- β-gallia [#12], gallium vacancy adjacent to substitutional titanium on the gallium site, charge +1, spin 1/2, on the Ga site with 4 O at a mean 1.84 Å and the Ga site with 4 O at a mean 1.84 Å, about C2 symmetry, nucleus: Ga with 4 O at 1.82 to 1.87 Å, 3.53 Å from the atom with the most spin, mean of 2 alike: r²SCAN on HSE06 geometries (remark: the ground state is unsure; may be spin-contaminated; the isotropic part lacks core polarization; in a test radical the isotropic part was over 25% off the all-electron value) isotropic ⁶⁹Ga hyperfine coupling a 53.4 MHz, axial ⁶⁹Ga hyperfine coupling b (A∥ = a + 2b) -1.41 MHz
- NiSi(010) (clean surface, Pnma indexing, b = shortest axis), I atom (bonded to Si, and to Ni of the surface) of intact adsorbed SiI4, surface coverage 0.89 nm⁻²: r²SCAN+rVV10 (remark: the thin slab distorts; the surface is metastable, as it has a lower form; partly dissociated, with a bond stretched by over 18%; at best metastable, as a reacted form is lower) bond length I-Si 2.72 Å, bond length I-Ni (to the surface) 2.58 Å, height above the adsorbate-free surface's top heavy atom 2.4 Å
- the aqueous cleavage of the Si-Ge bond of SiH2(GeH3)-GeH3 (a cluster model of SiGe) by HF2⁻, 6 further explicit waters, etchant at 1 mol/L, associative path: PBE0-D3(BJ)/SMD//B3LYP-D4 (remark: this method missed its lab check) Gibbs energy of the reactant complex relative to the separated reactants (25 °C) 28.3 kJ/mol, Gibbs energy of the first transition state relative to the separated reactants (Si-F forms, 25 °C) 65.2 kJ/mol, Gibbs energy of the first intermediate relative to the separated reactants (adduct, 25 °C) 60.2 kJ/mol, Gibbs energy of the second intermediate relative to the separated reactants (with the bond broken and a new group on the center, 25 °C) 90.5 kJ/mol, Gibbs energy of the third intermediate relative to the separated reactants (with the bond broken and a new group on the center, 25 °C) 88.6 kJ/mol, Gibbs energy of the product complex relative to the separated reactants (25 °C) -19.9 kJ/mol
- tetragonal (P42/nmc) HfO2 with Ba on 3.12% of the cation sites and Ta on 6.25% of the cation sites, stress-free, one quasi-random Hf29Ta2BaO64 cell: r²SCAN+rVV10 (remark: the tetragonal cell is distorted, and is tetragonal only on average) density 10.383 g/cm³, effective polar phonon frequency 254 cm-1
- bare TiN(100), one impact of a neutral 5 eV Cl atom, incident along the normal, aimed at a point 0.1 Å from the highest Ti atom, on a line that passes 0.10 Å from Ti 0.2 Å below the top and 0.10 Å from N 2.2 Å below the top, slab at 0 K, depths below the host's highest atom, negative above it: r²SCAN molecular dynamics (remark: the total energy wasn't well conserved; one trajectory, not a mean) kinetic energy of the projectile (at 1.3 fs) 7.80 eV, kinetic energy of the projectile (at 10.8 fs) 8.41 eV, kinetic energy of the projectile (at 20 fs) 8.38 eV, kinetic energy of the projectile (at 31.2 fs) 0.55 eV, kinetic energy of the projectile (at 39.2 fs) 1.27 eV, kinetic energy of the projectile (at 57 fs) 2.24 eV
- amorphous indium gallium zinc oxide with an atomic ratio of In:Ga:Zn = 2:1:3, In atom (neighbours O at 2.10, 2.14, 2.15 and 2.20 Å; H at 1.84 Å; nearest metal Zn at 3.00 Å; 1.84 Å from the defect) at interstitial H (charge -1; as H on metal; nearest metals In at 1.8 Å, Ga at 1.9 Å, Zn at 2.5 Å, Zn at 3.2 Å and In at 3.3 Å): HSE06 ΔSCF on r²SCAN geometries (remark: not checked against measurements; a learned potential made the glass; usually not the lowest form at this charge; includes a lasting rearrangement of the glass; without the cell's charged background, about 0.2 eV higher per unit of positive charge) core-level In 3d binding-energy shift (relative to its element's mean in the defect-free film) 0.01 eV
- one S atom on free-standing graphene with a four-atom hole (one C and its three neighbours): HSE06-D3(BJ) on r²SCAN+rVV10 geometries (remark: barely checked against measurements) binding energy (at its deepest site, against the free atom, positive if bound) 5.25 eV, energy relative to an adatom on the pristine sheet (at its deepest site) -4.72 eV
- solution-phase process Si(OH)₃(OB(OH)₂) + H₂O₂ → B(OH)₃ + Si(OH)₃(OOH) (solvent: water), in pure water, 1 M undissociated molecules, continuum solvation only: DLPNO-CCSD(T)/CBS//B3LYP-D4 plus ωB97M-V/SMD solvation (remark: checked against only a few measurements) Gibbs energy of reaction at 25 °C 13.2 kJ/mol
- bare silicon (100) surface with p(2×2) buckled dimers, reaction SiMe3(NHSiMe3) → SiMe3* + NHSiMe3* (dissociative adsorption), 1.18 nm² supercell: HSE06-D3(BJ)//r²SCAN+rVV10 (remark: r2SCAN+rVV10 missed its lab check on barriers) activation barrier (from the adsorbed state) 0.36 eV, transition-state energy (relative to the separated reactants) -0.99 eV, reverse barrier 1.86 eV, overall barrier (largest rise from any state to a later one) 0.36 eV
- homogeneous gas reaction SnCl₄ + SiCl₃ → SnCl₃ + SiCl₄ (abstraction route): transition-state theory with Eckart tunneling on PBE0-D3(BJ)//ωB97X-D3(BJ) log10 of the rate constant in cm³ molecule⁻¹ s⁻¹ (100 °C, high-pressure limit) -13.1, log10 of the rate constant in cm³ molecule⁻¹ s⁻¹ (200 °C, high-pressure limit) -13.3, log10 of the rate constant in cm³ molecule⁻¹ s⁻¹ (300 °C, high-pressure limit) -13.4, log10 of the rate constant in cm³ molecule⁻¹ s⁻¹ (400 °C, high-pressure limit) -13.4
- Ru(0001) with one hcp-bound O atom per four top-layer Ru atoms (2×2 periodicity), surface Ru atom (bonded to 9 Ru, and to I of the adsorbate; 1.2 Å below the adsorbate-free surface's top heavy atom; one of 3 alike) beside intact adsorbed SiI4, surface coverage 0.99 nm⁻²: r²SCAN ΔSCF on r²SCAN+rVV10 geometries (remark: its lab check passed, but had no case like this; at best metastable, as a reacted form is lower) core-level Ru 3d5/2 binding energy (from the Fermi level, calibrated to one measured line) 279.63 eV, core-level Ru 3d5/2 binding-energy shift (relative to the substrate's own line) -0.37 eV, initial-state part of the Ru 3d5/2 shift (relative to the substrate's own line) -0.35 eV, final-state (screening) part of the Ru 3d5/2 shift (relative to the substrate's own line) -0.02 eV
- crystalline BAs (F-43m) containing 6.25 Te_As impurities per hundred As sites (2.3×10²¹ cm⁻³), without spin-orbit coupling, periodic arrangement of neutral dopant atoms, undoped bulk r2SCAN cell dimensions: HSE06 on r²SCAN geometries (remark: not checked against measurements) Fermi level above the conduction band edge 0.456 eV
- P21/c Hf₀.₅Zr₀.₅O₂ with 6.25% of the cations replaced by Ba, charge-balanced by O vacancies at 3.12% site concentration, epitaxial constraint: polar phase (001), biaxial strain +2%, orientation of lowest energy for this phase, 1 SQS, Hf₁₅Zr₁₅Ba₂O₆₂: DFT-LDA (remark: not checked against measurements) energy relative to the polar Pca21 film -29.7 meV per formula unit
- Al(C2H5)2(acac) adsorbed on Al/Cu-terminated η2-CuAl(001) (axes b < c < a), acac: acetylacetonate: optB88-vdW//rev-vdW-DF2 (remark: the same calculation in rev-vdW-DF2 missed its lab check on binding energies) harmonic free energy of adsorption at 10 Pa (200 °C) -0.90 eV, harmonic free energy of adsorption at 10 Pa (300 °C) -0.56 eV, harmonic free energy of adsorption at 10 Pa (400 °C) -0.22 eV
- a single Hf adatom on Pd(111): RPBE (remark: the same calculation in r2SCAN+rVV10 missed its lab check on barriers; the slab's magnetism may be an artefact) hopping diffusion barrier in the easiest direction 0.085 eV
- dangling bond of Si3≡C• type near the SiO₂ interface with both polar faces of 4H-SiC (model 3), 0.8 Å into the 4H-SiC from interface 2, the C face, (000-1), of 4H-SiC against SiO2, total charge +1, reaction: C-H + H on an anion → bare C + H2: r²SCAN + harmonic transition-state theory (remark: one path at one site in one model; only H's modes are counted; no tunnelling; the same calculation in HSE06 missed its lab check) kinetic isotope effect on the forward rate, hydrogen over deuterium (at 125 °C) 6.3, kinetic isotope effect on the forward rate, hydrogen over deuterium (at 400 °C) 2.7
- Al solute atom at the Σ9 (114) symmetric tilt grain boundary about the [1-10] axis in body-centred cubic W, solute swapped for a W atom 1.3 Å from the plane of the boundary, one per 0.85 nm² of boundary area: DFT (r2SCAN) (remark: this method missed its lab check) segregation energy from a substitutional site in bulk W (negative if bound) -0.11 eV
- amorphous indium gallium zinc oxide with an atomic ratio of In:Ga:Zn = 5:1:3, O atom (bonded to 1 In and 3 Zn at 1.96 to 2.11 Å), defect-free, melt-quenched sample 6: DFT (r2SCAN) (remark: such values missed their lab check; a learned potential made the glass) quadrupole coupling C_Q of ¹⁷O 2.47 MHz, field-gradient asymmetry η 0.56
- SiO₂(101) (α-cristobalite) with 4.9 F nm⁻², ligand transfer F* + HfCl4 → Cl* + HfFCl3, which hands Cl to a top Si atom (originally bonded to 3 O and 1 F), 1.63 nm² surface cell: r²SCAN+rVV10 (remark: this method missed its lab check on barriers; a higher saddle may lie on the way) activation barrier (from the adsorbed state) 0.99 eV, transition-state energy (relative to the separated reactants) 0.54 eV, reverse barrier (from the adsorbed products) 0.71 eV, overall barrier (largest rise from any state to a later one, desorption included) 0.99 eV
- hydroxylated monoclinic HfO2(-111), with 2.3 terminal OH and 2.3 bridging OH per nm², those unreacted O-H bonds that were held in place (2 per cell) around the step O-H* + O-MoO2Cl* → (O)2MoO2* + HCl (earlier: MoO2Cl2 binds at O-H and loses Cl as HCl), 1.3 nm² cell: finite-field PBEsol (remark: not checked against measurements; other bonds also changed, which the equation doesn't show; each bond is taken as a local mode) summed infrared intensity of their stretches (before the step, field normal to the surface) 40 km/mol
- NH₂/NH-terminated β-Si₃N₄(0001) (6.0 NH₂ nm⁻², 6.0 NH nm⁻²), band of the antisymmetric N-H stretch of weakly hydrogen-bonded NH2 bonded to Si (one mode per cell) at the reacting site after the step N-H* + N-Hf(NH2)3* → (N)2Hf(NH2)2* + NH3 (earlier: HfCl4 binds at N-H and loses Cl as HCl, then NH3 replaces the grafted group's Cl with NH2, releasing HCl (three times)), cell area 1.5 nm²: rev-vdW-DF2 (remark: not checked against measurements; the product may have lower forms) infrared intensity (per cell, field normal to the surface) 2.2 km/mol
- hydroxylated (-111) face of monoclinic-phase ZrO₂ bearing 4.5 bridging OH groups per square nanometer, C atom (bonded to H, C and N; one of 2 alike) of intact adsorbed 1,3-dimethylimidazol-2-ylidene, surface coverage 0.75 nm⁻²: PBEsol ΔSCF on r²SCAN+rVV10 geometries (remark: its lab check passed, but had no case like this; a bond of the surface opens) core-level C 1s binding energy (from the vacuum level of the adsorbate-free surface, calibrated to one measured line) 290.91 eV
- quartz-type germanium oxide, interstitial hydrogen atom adjacent to substitutional aluminum on the germanium site, lowest-energy configuration for each charge state: hybrid DFT (HSE06) (remark: the supercell may bias an open shell's anisotropy; not checked against measurements) lowest principal value of the elastic dipole (positive if it expands the crystal) (charge +1, Fermi level at the valence band top) -1.6 eV, middle principal value of the elastic dipole (positive if it expands the crystal) (charge +1, Fermi level at the valence band top) 0.8 eV, highest principal value of the elastic dipole (positive if it expands the crystal) (charge +1, Fermi level at the valence band top) 3.1 eV
- O-covered InP(110) at a coverage of 24.5 O atoms/nm², starting from the clean surface, removal of one surface atom as InO(g), 1.47 nm² surface cell: RPBE//r²SCAN+rVV10 (remark: not checked against measurements; a rebuilt layer, which a real surface needn't reach; an upper bound) removal energy (at the easiest site found, with any ligands taken from the surface) 3.77 eV
- cubic rhodium aluminide [#221], V_Al–He complex: RPBE on rescaled r²SCAN geometries (remark: not checked against measurements) log10 of the vacancies per host atom needed to trap half of the He (100 °C) -49.0, log10 of the vacancies per host atom needed to trap half of the He (400 °C) -26.8, log10 of the vacancies per host atom needed to trap half of the He (800 °C) -16.5
- Al₀.₆₇Sc₀.₃₃N:Si,C (layered hexagonal, planarity enforced, Si = 8.33% of cations, C = 8.33% of anions), σ = 0, single SQS configuration, Al₂₈Sc₁₆Si₄C₄N₄₄: DFT (PBEsol) (remark: not checked against measurements) energy relative to the wurtzite phase 100.5 meV per formula unit
- reaction Co(CH3C(O)CC(CH3)O)(acac)2* → Co(acac)2* + CH3C(O)CC(CH3)O* on Co/Si-terminated CoSi2(110), acac: acetylacetonate: harmonic transition-state theory on r²SCAN+rVV10//rev-vdW-DF2 (remark: the same calculation in rev-vdW-DF2 missed its lab check on barriers; the barrier may be too low, as DFT didn't follow the whole path; the saddle is mainly another motion than the bond's breaking) log10 of the forward rate constant in s⁻¹ (200 °C) 11.0, log10 of the forward rate constant in s⁻¹ (300 °C) 11.3, log10 of the forward rate constant in s⁻¹ (400 °C) 11.5
- hexagonal tungsten carbide [#187], Cd dissolved, rich limits from the elemental reference phases or the onset of spontaneous vacancy formation, neglecting secondary compound phases: RPBE on r²SCAN geometries (remark: the same calculation in r2SCAN missed its lab check; this route is in doubt) equilibrium activation energy of diffusion by C vacancies, from its most stable site (W-rich) 8.95 eV, equilibrium activation energy of diffusion by C vacancies, from its most stable site (C-rich) 10.17 eV
- amorphous indium gallium oxide with an atomic In:Ga ratio of 1:2, O atom (bonded to 1 In and 2 Ga; 2.62 Å from the defect) at interstitial H (charge -1; as H on metal; nearest metals In at 1.8 Å, In at 2.0 Å, Ga at 2.7 Å, Ga at 2.9 Å and Ga at 3.0 Å): DFT (r2SCAN) (remark: not checked against measurements; a learned potential made the glass; usually not the lowest form at this charge; without the cell's charged background, about 0.2 eV higher per unit of positive charge; with the core hole its sign may differ) initial-state O 1s binding-energy shift (relative to its element's mean in the defect-free film) 0.10 eV, initial-state O 1s binding-energy shift (relative to the same atom without the defect) 0.04 eV
- monolayer CuSbP₂S₆ in the CuInP₂S₆ structure, dipole-up state, relaxation started from a polar geometry: DFT (r2SCAN) (remark: not checked against measurements) valence band maximum relative to the vacuum above -5.817 eV, conduction band minimum relative to the vacuum above -3.821 eV
- HfZrO4 [Pc], F on O's site next to F on O's site, polar orthorhombic phase, Hf and Zr in alternate (001) planes, charge -1, spin 1/2, on the O site with 1 Hf and 2 Zr at a mean 2.11 Å and the O site with 1 Hf and 2 Zr at a mean 2.11 Å, about C1 symmetry, nucleus: Zr with 5 O at 2.17 to 2.80 Å and 2 F at 2.20 to 2.32 Å, with the most spin: hybrid DFT (HSE06) (remark: hardly checked against measurements for such a metal; this charge is never the stable one; much of the isotropic part may be the PAW potential's error; the isotropic part is numerically unsure by about 3 MHz; the orbital term is left out, and may be large; the isotropic part lacks core polarization) isotropic ⁹¹Zr hyperfine coupling a 5.17 MHz
- gallium(III) nitride, substitutional cadmium on the gallium site adjacent to substitutional calcium on the gallium site, total magnetic moment 0 μB for q = 0 and 1 μB for q = -1: DD-r²SCAN (remark: the spin is unsure; may be a broken-symmetry spin state; the carrier's state changes on the way, so the curve is extrapolated; from an extrapolated curve; such barriers missed their lab check, and real ones can be far lower) classical capture barrier from the configuration-coordinate curves (electron capture at charge 0) 1.92 eV